Computed values

| Crystal | Space group | System | Theory | Result |
|---|---|---|---|---|
| SnAu₂Ba | P6₃/mmc, #194 | - | r²SCAN+SOC | density of electronic states g(E) within roughly 0.4 eV on either side of the Fermi level 0.454 states/eV per atom |
| 1T-NbSe₂ | - | Zn_Nb center, 1 in 9 | HSE | density of electronic states g(E) within roughly 0.4 eV on either side of the Fermi level 0.367 states/eV per atom |
| Ga₄YSr | I4̄m2, #119 | - | HISS | density of electronic states g(E) within roughly 0.4 eV on either side of the Fermi level 0.421 states/eV per atom |
| GaFrP | Immm, #71 | Vac_Fr× center, 30-atom cell | HISS | density of electronic states g(E) within roughly 0.4 eV on either side of the Fermi level 0.154 states/eV per atom |
| Ga₂CuNi₃Zr₂ | P3m1, #156 | - | vdW-DF3-opt2 | density of electronic states g(E) within roughly 0.4 eV on either side of the Fermi level 0.608 states/eV per atom |
| Pb₃Zr₅ | P6₃/mcm, #193 | - | SG4 | density of electronic states g(E) within roughly 0.4 eV on either side of the Fermi level 0.727 states/eV per atom |
| ordered ZrCuGe₀.₅Si₀.₅Sb | P4̄m2, #115 | Cu_Si× center, 32-atom cell | HSE | density of electronic states g(E) within roughly 0.4 eV on either side of the Fermi level 0.209 states/eV per atom |
| HfSc₅N₆ | C2/m, #12 | - | vdW-DF-C09 | density of electronic states g(E) within roughly 0.4 eV on either side of the Fermi level 0.126 states/eV per atom |
| Os₂USi₂ | Fmmm, #69 | As_Si center, 1 in 16 | rVV10 | density of electronic states g(E) within roughly 0.4 eV on either side of the Fermi level 0.890 states/eV per atom; net spin magnetisation per cell 0.006 μ_B; largest atomic spin magnetic moment 1.639 μ_B |
| ordered In₂S₀.₅SeTe₁.₅ | Cm, #8 | Mg_In center (next to 5 Te), 1 in 12 | r²SCAN+D3(BJ) | density of electronic states g(E) within roughly 0.4 eV on either side of the Fermi level 0.228 states/eV per atom |
| FeZr₅Sb₃ | P6₃/mcm, #193 | Sn_Sb center, 1 in 12 | GGA-PBEsol | density of electronic states g(E) within roughly 0.4 eV on either side of the Fermi level 0.726 states/eV per atom; spin polarisation in the vicinity of the Fermi level -2.99 %; net spin magnetisation per cell 3.897 μ_B; largest atomic spin magnetic moment 1.449 μ_B |
| Ni₂Co₃Ru₂ | R3m, #160 | Cu_Ru center (next to 6 Co and 6 Ru), 12.5% Cu | r²SCAN | density of electronic states g(E) within roughly 0.4 eV on either side of the Fermi level 1.124 states/eV per atom; spin polarisation in the vicinity of the Fermi level -40.16 %; net spin magnetisation per cell 31.6 μ_B; largest atomic spin magnetic moment 2.051 μ_B |